First-principles data

r2SCAN+rVV10 run on tetragonal bismuth(III) oxychloride (P4/nmm, tetragonal) finished: ρ = 7.76 g/cm³, energy above the lowest-energy combination of other phases = -121 meV/atom, crystal binding energy relative to isolated atoms = 3.74 eV atom⁻¹; vs observed: density 7.72 g/cm³ (288 K)
r²SCAN run on monoclinic Li3B4C4 (P2/m, monoclinic) finished: total magnetic moment per atom = 0.0 Bohr magnetons per atom
r²SCAN run on ScZr4C3ON (R3m) finished: ρ = 6.28 g/cm³, crystal binding energy relative to isolated atoms = 7.38 eV atom⁻¹, N(EF) = 0.274 per eV per atom
r²SCAN run on Bi2P3N7 (P-421m) finished: modulus of elasticity in shear = 98 GPa, elastic modulus = 239 GPa
r²SCAN run on Cs6Al4O8(O2) (Imm2), (301) surface finished: E_surf = 0.5 J m⁻²
r²SCAN run on wurtzite AlN (P63mc), temperature: 300, grain: 20 finished: highest principal lattice thermal conductivity (LTC) at 300 K from an r2SCAN phonon BTE calculation = 349.41 W/(m K), κL (avg., isotopically pure, 300 K, r2SCAN-BTE) = 337.18 W/(m K), 4-phonon to total scattering rate ratio for heat-carrying modes (phonon BTE, r2SCAN, 300 K) = 2.0 %, phonon MFP at 50% of cumulative κL at 300 K from the Boltzmann transport equation with r2SCAN = 273.3 nm, r2SCAN phonon thermal conductivity in the a direction at 300 K from Boltzmann transport theory = 349.41 W/(m K), b-axis κl at T = 300 K obtained by solving the BTE with the r²SCAN functional = 349.41 W/(m K); vs observed: thermal conductivity 260 W/(m K) (ceramic, >99.8% purity)
r²SCAN run on cubic caesium aluminate (Fd-3m, cubic) finished: ρ = 4.75 g/cm³, energy above the lowest-energy combination of other phases = -162 meV/atom, crystal binding energy relative to isolated atoms = 5.26 eV atom⁻¹
r²SCAN run on monoclinic zinc gallium telluride Zn9Ga4Te11(110) surface (Pm, monoclinic) finished: E_surf = 0.4 J m⁻²
phonons alone in r2SCAN, at 300 K run on cubic intermetallic CoNi3Be4 (Im-3m, cubic), spin-orbit: if heavy finished: electron-phonon resistivity ρe-ph at T = 300 K = 3.67 μΩ-cm, conduction-electron mean free path at 300 K calculated with r2SCAN plus any correction for spin-orbit interaction = 43.9 nm
PBEsol run on hexagonal lithium magnesium boride LiMg6B2 (P-6m2, hexagonal) finished: total magnetic moment per atom = 0.0 Bohr magnetons per atom
r2SCAN+rVV10 run on tetragonal rubidium manganese phosphide RbMnP (P4/nmm, tetragonal) finished: phonon MFP at 50% of cumulative κL at 300 K from the Boltzmann transport equation with r2SCAN = 54.9 nm, 4-phonon to total scattering rate ratio for heat-carrying modes (phonon BTE, r2SCAN, 300 K) = 9.0 %
phonons alone in r2SCAN, at 300 K run on rhombohedral CaLa2Si2S2 (R-3m, rhombohedral) finished: conduction-electron mean free path at 300 K calculated with r2SCAN plus any correction for spin-orbit interaction = 8.9 nm, r2SCAN electron-phonon resistivity at 300 K, SOC-corrected where applicable = 36.82 μΩ-cm
r²SCAN run on trigonal titanium vanadium carbide TiV2C3(01-12) surface (P-3m1, trigonal) finished: E_surf = 1.5 J m⁻²
TASK run on CaCdSi2As4 (I-4) finished: calculated VBM–CBM gap = 0.9 eV
r2SCAN+rVV10 run on scheelite hafnium germanate finished: total magnetic moment per atom = 0.0 Bohr magnetons per atom
r2SCAN+U run on monoclinic NaFe4B2N2F10 (P2_1, monoclinic) finished: volume per atom = 12 A^3/atom
Boltzmann equation in r2SCAN+U, with In's mass set to 96 run on rhombohedral InMo(BO3)2 (R-3, rhombohedral), temperature: 300, mass of: In, mass: 96.0 (remark: without scattering by spins) finished: κph along b (300 K, Peierls–Boltzmann equation, r²SCAN+U, mass substitution on one element) = 23.80 W/(m K), lattice thermal conductivity along the c axis at 300 K (BTE, r2SCAN+U, one element's mass altered) = 20.60 W/(m K)
r²SCAN run on ScHfN2 (P4/nmm), (001) surface finished: E_vac − EF = 1.8 eV
r²SCAN run on hexagonal lithium scandium titanium boride LiScTiB6 (P6mm, hexagonal) finished: total magnetic moment per atom = 0.0 Bohr magnetons per atom
HSE06 run on orthorhombic bismuth sesquioxide (Cmc2_1, orthorhombic) finished: formation energy from the elements = -1.0 eV atom⁻¹; vs observed: Bi2O3 (P21/c): formation enthalpy -577 kJ/mol (298 K)
r²SCAN run on monoclinic iron gallium germanide Fe5Ga10Ge (P2/m, monoclinic) finished: ρ = 7.02 g/cm³, crystal binding energy relative to isolated atoms = 3.49 eV atom⁻¹
r2SCAN+rVV10 run on In2BiSe (I41/amd) finished: intraband plasma frequency for a-axis polarisation = 5.22 eV, ωp,b = 5.22 eV, c-axis plasma energy ħω_p = 4.72 eV, maximum directional plasma frequency ωp,max = 5.22 eV
r²SCAN run on orthorhombic lanthanum ruthenium silicide LaRuSi3 (Cmmm, orthorhombic) finished: total magnetic moment per atom = 0.0 Bohr magnetons per atom
TASK run on tetragonal ordered Hg0.5Cd0.5I2 (I-4, tetragonal) finished: calculated direct–fundamental bandgap difference (TASK) = 0.00 eV